| compound | case | theory | remark | lower bound on log10(r_uptake on Pt(111) / r_uptake on HfO2) at 400 °C | lower bound on log10(r_uptake on Pt(111) / r_uptake on HfO2) at 550 °C | upper limit of log10(R_Pt(111)/R_HfO2) for uptake at 400 °C | upper limit of log10(R_Pt(111)/R_HfO2) for uptake at 550 °C |
|---|---|---|---|---|---|---|---|
| clean (111) surface of platinum in comparison with amorphous HfO2 bearing 6.7 OH per square nanometer | initial uptake of MoO2Cl2 with no inhibitor, precursor at 10 Pa | transition-state theory on r2SCAN+rVV10 (no better than guessing on published processes) | this method missed its lab check on sticking probabilities; first steps on ideal surfaces, not a film's selectivity; one patch of a glass that a learned potential made; the limits are for a further step that takes 1 s or no time; this approach missed its lab check on selectivity; uptake on Pt(111) is rough | -3.6 | -6.0 | 0.0 | 0.0 |